First-principles data

a-InGaZnO4 cooled at a rate of 270 × 10¹² K/s, O atom (bonded to 2 Ga and 1 Zn; 2.85 Å from the defect) at interstitial H (charge +1; as a hydroxyl; nearest metals Ga at 2.4 Å, Zn at 2.6 Å, Ga at 2.6 Å, In at 2.7 Å and In at 2.7 Å); HSE06 on r²SCAN geometries (remark: such values missed their lab check; a learned potential made the glass); ¹⁷O quadrupole coupling C_Q (eQV_zz/h): 4.67 MHz